Task: estimate the r2SCAN+rVV10 + transition-state theory with a kT/h prefactor result for a Si dangling bond (backed by three Si, a centre of the Pb family) near the interface of Si(001) surface covered with SiO2 (0.9 Å into the Si from interface 1, total charge 0, reaction: Si• + H2 → Si-H + H) (remark: one path at one site in one model; the released atom ends up bonded, not free; the same calculation in HSE06 missed its lab check).
Answer: log10 of the ZPE-corrected forward rate constant in s⁻¹ at 125 °C 8.1 and log10 of the ZPE-corrected forward rate constant in s⁻¹ at 400 °C 10.3

Task: estimate the RPBE + transition-state theory with a kT/h prefactor result for a Si dangling bond (backed by three Si, a centre of the Pb family) near the interface of HfO2/SiO2 bilayer on Si(110) (0.8 Å into the Si from interface 4, the lower (110) face of Si against SiO2, total charge 0, reaction: Si• + H2 → Si-H + H) (remark: one path at one site in one model; the released atom ends up bonded, not free; the same calculation in HSE06 missed its lab check).
Answer: log10 of the ZPE-corrected forward rate constant in s⁻¹ at 125 °C 8.0, log10 of the ZPE-corrected forward rate constant in s⁻¹ at 400 °C 10.2, log10 k_−1 (k_−1 in s⁻¹, reverse step, ZPE-corrected) at 125 °C 8.9 and log10 k_−1 (k_−1 in s⁻¹, reverse step, ZPE-corrected) at 400 °C 10.8

Task: estimate the HISS + transition-state theory with a kT/h prefactor result for an O vacancy defect near the interface of an amorphous SiO2 film with a β-Ga2O3(-201) substrate (1.5 Å into the amorphous SiO2 from interface 1, total charge +1, reaction: among the atoms of Si-H-Si, a step that breaks Ga-O, O-Si and Si-H and forms Ga-O, Ga-O and O-H) (remark: one path at one site in one model; a more direct path may be much lower; may include a change elsewhere in the stack; not checked against measurements).
Answer: log10 of the ZPE-corrected forward rate constant in s⁻¹ at 125 °C -28.1, log10 of the ZPE-corrected forward rate constant in s⁻¹ at 400 °C -11.1, log10 k_−1 (k_−1 in s⁻¹, reverse step, ZPE-corrected) at 125 °C -6.6 and log10 k_−1 (k_−1 in s⁻¹, reverse step, ZPE-corrected) at 400 °C 1.6